First-principles data

Q: What does ωB97M-V with measured sublimation enthalpies and rev-vdW-DF2's formation energy of the solid give for the reaction Ni(PF3)4(g) + Al(CH3)3(g) → NiAl(s) + 4 PF3(g) + 3/2 C2H6(g) (remark: this method missed its lab check)?
A: The reaction enthalpy at 298 K is -0.92 eV.

Q: What does r2SCAN + one-dimensional multiphonon theory with HSE06 coupling give for Ir at an interstitial site in 4H-silicon carbide in P63mc, no. 186 (net spin 1 μB at charge +2 and 0 μB at charge +1, in a metastable form at charge +2) (remark: one charge is never the lowest (negative U); such values missed their lab check badly, and real capture can be far faster)?
A: The direct multiphonon capture cross-section at 300 K (hole capture at charge +1) is 7.5e-19 cm².

Q: What does a collision-limit estimate on ωB97M-V//PBE0-D3(BJ) give for the gas-phase reaction LaCl3(OH2) → LaCl3 + H2O (remark: not checked against measurements)?
A: The log10 of an upper bound on the high-pressure rate constant in s⁻¹ (200 °C) is 6.1, the log10 of an upper bound on the high-pressure rate constant in s⁻¹ (300 °C) is 7.9 and the log10 of an upper bound on the high-pressure rate constant in s⁻¹ (400 °C) is 9.2.

Task: estimate the HSE06 on r2SCAN geometries result for an O atom (bonded to 1 In, 1 Ga and 1 Zn; 3.64 Å from the defect) at interstitial H (charge +1; as a hydroxyl; nearest metals Ga at 2.4 Å, In at 2.6 Å, In at 2.8 Å, Zn at 2.9 Å and Ga at 3.1 Å) in amorphous InGaZnO4 (cooled at 270 K/ps) (remark: such values missed their lab check; a learned potential made the glass).
Answer: quadrupole coupling C_Q of ¹⁷O 5.48 MHz

Task: estimate the r2SCAN result for Cu solute atom in the Σ9 (221)/[1-10] symmetric tilt GB of face-centred cubic Al (one solute atom per 0.96 nm²) (remark: this method missed its lab check).
Answer: segregation energy from a substitutional site in bulk Al (negative if bound) (most stable site) -0.36 eV

Q: What does PBEsol + Boltzmann transport give for fcc Rh(100) with one adsorbed Al atom per cell (116 Å² surface cell) (remark: the same calculation in r2SCAN missed its lab check)?
A: The diffuseness 1 - p of electron scattering (share of drift momentum lost, 0 if specular) is 0.463, the added resistivity times thickness per surface of a thick film is 3.10 μΩ cm nm, the diffuse-scattering cross-section per defect is 9.5 Å² and the rise in resistivity times thickness over the clean surface's, scaled to one defect per nm² is 0.64 μΩ cm nm.

Q: What does CCSD(T)//PBE0-D3(BJ) give for the gas-phase reaction AlCl2(OMe) → AlCl2 + OMe (remark: not checked against measurements)?
A: The bond dissociation enthalpy at 298 K is 476.7 kJ/mol.

Task: estimate the RPBE//rev-vdW-DF2 result for the reaction O2* → 2 O* on Ru(0001) precovered with 1.3 chd per nm² (1.59 nm² cell, chd: 1,3-cyclohexadiene) (remark: not checked against measurements; an adsorbed state may be short-lived; the search may have missed a lower arrangement of the layer).
Answer: reaction energy (each species adsorbed separately) -3.61 eV

Task: estimate the ωB97X-D3(BJ) result for gaseous Ru(CO)2⁻ (doublet, anion of: dicarbonylruthenium).
Answer: zero-point energy 0.405 eV, lowest harmonic wavenumber 68 cm-1 and highest harmonic wavenumber 1929 cm-1

Q: What does HSE06 ΔSCF on r2SCAN geometries give for a Ga atom (neighbours O at 1.81, 1.84, 1.93 and 2.15 Å; H at 1.72 Å; nearest metal Ga at 2.80 Å; 1.72 Å from the defect) at an O vacancy holding two H (charge +2; as one H on metal and a hydroxyl; the missing O was bonded to 4 Ga; nearest metals Ga at 1.8 Å, Ga at 2.0 Å, Ga at 2.2 Å, Ga at 2.2 Å and Ga at 3.3 Å) in amorphous indium gallium oxide with an atomic In:Ga ratio of 1:2 (remark: not checked against measurements; a learned potential made the glass; without the cell's charged background, about 0.2 eV higher per unit of positive charge)?
A: The core-level Ga 2p binding-energy shift (relative to its element's mean in the defect-free film) is 0.04 eV.

Q: What does rev-vdW-DF2//r2SCAN+rVV10 give for tetrakis(dimethylamido)molybdenum adsorbed on a full inhibitor layer of (dimethylamino)trimethylsilane (bound by SiMe3(NMe2) + H* → SiC3H9* + C2H7N; 2.7 per nm²), less one molecule per cell, on amorphous Al2O3 with 7.2 OH per nm² (1.11 nm² cell) (remark: not checked against measurements; one patch of a glass that a learned potential made; the slab has a lower form)?
A: The molecular adsorption energy (negative if bound) is -0.77 eV.

Task: estimate the r2SCAN+rVV10 result for rock salt Al0.75Sc0.25N with O on 6.25% of the anion sites and compensating vacancies on 2.08% of the cation sites (stress-free, one quasi-random Al35Sc12N45O3 cell) (remark: not checked against measurements).
Answer: lattice constant a 4.166 Å

Q: What does RPBE//rev-vdW-DF2 give for adsorbed Si3H8 + adsorbed Br → adsorbed SiH3SiH2SiH2 + adsorbed HBr on Si-terminated tetragonal WSi2(112)?
A: The activation barrier from the separately adsorbed reactants is 1.56 eV.

Task: estimate the r2SCAN-D4//ωB97X-D3(BJ) result for gaseous ZnF(acac) (name: (acetylacetonato)fluorozinc) (remark: not checked against measurements).
Answer: vertical ionization energy 9.12 eV, adiabatic ionization energy 8.77 eV, vertical electron affinity 0.27 eV, adiabatic electron affinity 0.65 eV and anion vertical detachment energy 0.87 eV

Q: What does B2GP-PLYP-D3(BJ)//ωB97X-D3(BJ) give for the gas-phase dissociative electron attachment e⁻ + Rh(thd)(CO) → Rh(thd)⁻ + CO (thd: 2,2,6,6-tetramethyl-3,5-heptanedionato) (remark: not checked against measurements; a ground state's spin is unsure)?
A: The thermochemical threshold energy at 0 K is 1.97 eV.

Task: estimate the r2SCAN result for a Ga atom (neighbours O at 1.79, 1.84 and 1.90 Å; nearest metal Ga at 2.66 Å; 2.11 Å from the defect) with the most spin in its sphere at an O vacancy (charge +1; the missing O was bonded to 3 Ga; nearest metals Ga at 1.9 Å, Ga at 2.1 Å, Ga at 2.4 Å, Ga at 2.4 Å and Ga at 3.2 Å) in amorphous gallium zinc oxide with an atomic Ga:Zn ratio of 5:1 (remark: a learned potential made the glass; this form is never the stable one in HSE06).
Answer: net s spin on the atom (in its PAW sphere) 0.057 electrons, net p spin on the atom (in its PAW sphere) 0.091 electrons and net d spin on the atom (in its PAW sphere) 0.017 electrons

Task: estimate the r2SCAN+rVV10 result for polar orthorhombic (Pca21) Hf0.5Zr0.5O2 with Al on 18.8% of the cation sites and compensating vacancies on 4.69% of the O sites (stress-free, one quasi-random Hf13Zr13Al6O61 cell) (remark: not checked against measurements).
Answer: lattice constant a 5.183 Å, lattice constant b 4.972 Å and lattice constant c 5.062 Å

Q: What does r2SCAN-D4//PBE0-D3(BJ) give for the gas-phase reaction Cu(hfac)2 → Cu(hfac)(CF3) + CF3C(O)CHCO (hfac: hexafluoroacetylacetonate) (remark: not checked against measurements)?
A: The reaction enthalpy at 298 K is 239.3 kJ/mol.

Task: estimate the r2SCAN-D4/SMD//B3LYP-D4 result for the reaction of H2O with Si(GeH3)4 in water to give Si(OH)(GeH3)3 and GeH4 (undissociated molecules at 1 mol/L in pure water, no explicit solvent) (remark: checked against only a few measurements).
Answer: Gibbs energy of reaction at 25 °C -36.6 kJ/mol

Q: What does r2SCAN+rVV10 give for a surface Ru atom (bonded to 6 Al and 4 Ru, and to C and Al of the adsorbate; 0.2 Å above the adsorbate-free surface's top heavy atom) beside reacted AlMe2Cl (split into C2H6Al (on Ru) and Cl (on Al and Ru)) on bare RuAl(110) (coverage 1.00 per nm²) (remark: other products may be lower)?
A: The shortest bond length Ru-Al is 2.56 Å, the longest bond length Ru-Al is 2.71 Å, the shortest bond length Ru-Ru is 2.94 Å, the longest bond length Ru-Ru is 3.14 Å, the bond length Ru-C (to the adsorbate) is 2.32 Å and the bond length Ru-Al (to the adsorbate) is 2.44 Å.

Q: What does LDA give for wurtzite ZnO ((0001) film at -3% biaxial strain, uniform polarization reversal through the layered hexagonal structure)?
A: The spontaneous polarization (half the charge switched along c) is 102.2 μC/cm².

Q: What does r2SCAN ΔSCF give for an In atom (neighbours O at 2.06, 2.10, 2.14, 2.33 and 2.54 Å; nearest metal Ga at 3.12 Å; 3.83 Å from the defect) at an O vacancy (charge +2; the missing O was bonded to 2 In, 1 Ga and 1 Zn; nearest metals Ga at 1.7 Å, Zn at 2.1 Å, In at 2.4 Å, In at 2.5 Å and In at 3.5 Å) in a-In–Ga–Zn–O with cation ratio In:Ga:Zn = 2:3:1 (remark: not checked against measurements; a learned potential made the glass; includes a lasting rearrangement of the glass; without the cell's charged background, about 0.2 eV higher per unit of positive charge)?
A: The core-level In 3d binding-energy shift (relative to its element's mean in the defect-free film) is 0.89 eV.

Q: What does optB88-vdW//r2SCAN+rVV10 give for the reaction ZrCl4 → ZrCl3* + Cl* on bare TiN(100) (1.16 nm² cell) (remark: r2SCAN+rVV10 missed its lab check on barriers)?
A: The activation barrier (from the adsorbed state) is 1.39 eV and the transition-state energy (relative to the separated reactants) is -2.15 eV.

Task: estimate the harmonic transition-state theory on rev-vdW-DF2 result for the reaction MoOCl3* → MoOCl2* + Cl* on Mo(110) (remark: this method missed its lab check on barriers; it probably has a faster way to split).
Answer: log10 of the forward rate constant in s⁻¹ (200 °C) 10.3, log10 of the forward rate constant in s⁻¹ (300 °C) 10.6, log10 of the forward rate constant in s⁻¹ (400 °C) 10.9, log10 of the backward rate constant in s⁻¹ (300 °C, per site at unit coverages) 7.4 and log10 of the reaction probability per collision from the gas (300 °C) 0.0

Q: What does r2SCAN + Boltzmann transport with a constant relaxation time give for cubic Laves phase Au2Na (r2SCAN structure) (remark: this method missed its lab check on Hall coefficients for a constant mean free path)?
A: The ordinary weak-field Hall coefficient at 295 K (negative if electron-like) is -0.707 ×10⁻¹⁰ m³/C.

Q: What does r2SCAN+rVV10//rev-vdW-DF2 give for the loss of one H atom from adsorbed CH3CH2CH3 to the Cu(111) surface, leaving CH3CH2CH2* and H* (remark: not checked against measurements)?
A: The reaction energy (each species adsorbed separately) is 0.73 eV.

Task: estimate the RPBE ΔSCF on r2SCAN+rVV10 geometries result for a C atom (bonded to O and 2 C, and to Ir of the surface; C-O 1.39 Å, C-C 1.49 to 1.53 Å, C-surface Ir 2.15 Å) of intact adsorbed hexafluoroacetylacetone (enol) on clean Ir(111) (coverage 0.98 per nm²) (remark: its lab check passed, but had no case like this).
Answer: core-level C 1s binding energy (from the Fermi level, calibrated to one measured line) 285.38 eV

Task: estimate the PBEsol result for an adatom of calcium on the R-3m CaSi2(0001) surface with silicon as the topmost layer (ideal cut, lowest-energy termination) (remark: not checked against measurements; this ideal face wouldn't be stable in equilibrium).
Answer: effective formation energy (against the bulk, stoichiometric crystal at 300 °C) 0.20 eV

Q: What does rev-vdW-DF2 give for the band of the bend of SiH bonded to two Cl and Si (the higher in wavenumber of 2 such; one mode per cell) at the reacting site after the step SiH2Cl2(g) → SiHCl2* + H* (at the two atoms of one dimer (bare Si and bare Si)) on clean Si0.75Ge0.25(001)-2×1 (2.4 nm² cell) (remark: the product may have lower forms)?
A: The harmonic wavenumber is 744 cm-1.

Task: estimate the r2SCAN+rVV10 result for adsorbed Si(NCO)4 on alpha-cristobalite SiO2(101), 4.9 single SiOH/nm² (coverage 0.61 per nm², intact).
Answer: shortest hydrogen bond (O-H···O, from the surface's H to the acceptor) 1.94 Å, largest change in Si-N bond length on adsorption -0.014 Å and largest change in C-N bond length on adsorption -0.011 Å

Task: estimate the HSE06 on r2SCAN geometries result for an extra Co atom in amorphous HfO2 (charge -1, Fermi level at mid-gap, mean over cells' lowest sites) (remark: not checked against measurements; a learned potential made the glass; an electronic state is unsure; the glass settled further in some cells).
Answer: solution energy (against a free Co atom) 0.50 eV

Task: estimate the r2SCAN+rVV10 result for anatase-phase TiO2 ((101) film at +2% biaxial strain, space group C2/m) (remark: not checked against measurements).
Answer: mean bond length of Ti 1.955 Å, shortest bond of Ti 1.915 Å, effective coordination number of Ti 5.9, largest displacement of Ti from its ideal site 0.04 Å and largest displacement of O from its ideal site 0.03 Å